First-principles data

According to HSE06 on r2SCAN+rVV10 geometries, a bilayer of ZrSSe (S-Zr-Se from the bottom) in AbC AcB stacking (stacking listed bottom to top, anions in uppercase) (remark: not checked against measurements) has a computed band gap E_g of 1.4 eV.

According to HSE06 on r2SCAN+rVV10 geometries, Gd-doped polar orthorhombic ZrO₂ (Pca2₁) with Gd on 12.5% of cation sites and charge-compensating vacancies on 3.12% of O sites ((001)-oriented film at +2% epitaxial strain, biaxial, one Zr₂₈Gd₄O₆₂ special quasirandom structure, uniform switching in which polar layers become spacers and vice versa) (remark: a more distorted form of the stress-free polar phase is lower; 4f levels left out) has a computed band gap E_g (at the transition state) of 5.0 eV.

At the GGA-PBEsol level, perovskite CaTiO₃ with 2 Ca replaced by Sr and 2 Ti by Zr in a supercell of 8 formula units (one SQS, stress-free, space group Cc) (remark: not checked against measurements) shows a computed band gap E_g of 2.7 eV.

At the HSE level, monoclinic (P21/c) ZrO2 with La on 3.12% of the cation sites and V on 3.12% of the cation sites (stress-free, one quasi-random Zr30LaVO64 cell) (remark: not checked against measurements) shows a computed band gap E_g (counting any defect levels) of 3.5 eV.

At the HSE06 on r2SCAN+rVV10 geometries level, Al- and Cl-doped o-ZrO₂ (Pca2₁), Al on 6.25% of cation sites and Cl on 3.12% of anion sites (stress-free, single Zr₃₀Al₂O₆₂Cl₂ special quasirandom structure, collective polarization reversal through the Pbcm intermediate with oxygen crossing the cation planes) shows a computed band gap E_g (at the transition state) of 5.2 eV.

At the r2SCAN+rVV10 level, beryllium-doped HfO₂, antipolar orthorhombic phase (Pbca), 3.12% of cation sites doped, 1.56% of oxygen sites vacant as compensation (film constrained in plane to the (001) net of the polar phase, biaxially strained by +2%, own lowest-energy orientation, alloy modeled by one Hf₃₁BeO₆₃ SQS) (remark: not checked against measurements) shows a computed band gap E_g (counting any defect levels) of 4.1 eV.

According to DD-PBE0 on r2SCAN+rVV10 geometries, perovskite SrTiO3 with 2 Pb for Sr in 8 formula units (one quasi-random cell, stress-free, space group Pm) (remark: not checked against measurements) has a computed band gap E_g of 3.4 eV.

According to GGA-PBEsol, Al₀.₆₇Sc₀.₃₃N in the flat-layer P6_3/mmc-type hexagonal structure (planarity imposed), with Zn on 8.33% and Ti on 8.33% of cation sites (zero stress, one Al₂₄Sc₁₆Ti₄Zn₄N₄₈ special quasirandom structure (SQS)) (remark: the same calculation in HSE06 missed its lab check) has a computed band gap E_g (counting any defect levels) of 0.6 eV.

At the HSE06 on r2SCAN+rVV10 geometries level, perovskite SrHfO3 with 1 Bi for Sr and 1 Li for Sr in 8 formula units (lowest arrangement found, stress-free, space group Pm) (remark: not checked against measurements) shows a computed band gap E_g of 5.5 eV.

At the HSE06 on r2SCAN+rVV10 geometries level, Al₀.₇₅Sc₀.₂₅N in the flat-layer P6_3/mmc-type hexagonal structure (planarity imposed), with Zn on 8.33% and Hf on 8.33% of cation sites (zero stress, one Al₂₈Sc₁₂Hf₄Zn₄N₄₈ special quasirandom structure (SQS)) (remark: this method missed its lab check) shows a computed band gap E_g (counting any defect levels) of 2.6 eV.

At the r2SCAN+rVV10 level, layered hexagonal (held flat) ZnS with Cd on 8.33% of the cation sites (stress-free, one quasi-random Zn44Cd4S48 cell) (remark: the same calculation in HSE06 missed its lab check) shows a computed band gap E_g (counting any defect levels) of 1.9 eV.

According to HSE06 on r2SCAN+rVV10 geometries, a bilayer of PtSSe (S-Pt-Se from the bottom) on GaS in AbbA BcA stacking (sites lettered from the bottom, anions in capitals, strained to a common lattice) (remark: not checked against measurements) has a computed band gap E_g of 1.9 eV.

According to HSE06 on r2SCAN+rVV10 geometries, orthorhombic antipolar Hf₀.₅Zr₀.₅O₂ (space group No. 61, Pbca) containing lanthanum on 6.25% and tantalum on 6.25% of its cation sites (film constrained in plane to the (001) net of the polar phase, biaxially strained by +2%, own lowest-energy orientation, alloy modeled by one Hf₁₄Zr₁₄La₂Ta₂O₆₄ SQS) (remark: not checked against measurements) has a computed band gap E_g (counting any defect levels) of 5.0 eV.

At the LDA level, a perovskite SrZrO₃/BaZrO₃ (110) superlattice (P42mc phase, 1/1 cation-layer periodicity, no external stress) (remark: not checked against measurements) shows a computed band gap E_g of 3.5 eV.

At the GGA-PBEsol level, Sr-doped polar orthorhombic Hf₀.₅Zr₀.₅O₂ (Pca2₁) with Sr on 6.25% of cation sites and charge-compensating vacancies on 3.12% of O sites ((111) epitaxial film, +2% biaxial strain, alloy modeled by one Hf₁₅Zr₁₅Sr₂O₆₂ SQS) (remark: not checked against measurements) shows a computed band gap E_g (counting any defect levels) of 3.8 eV.

At the GGA-PBEsol level, wurtzite AlN with In on 8.33% of the cation sites and Gd on 8.33% of the cation sites (stress-free, one quasi-random Al40In4Gd4N48 cell) (remark: the same calculation in HSE06 missed its lab check; 4f levels left out) shows a computed band gap E_g (counting any defect levels) of 2.8 eV.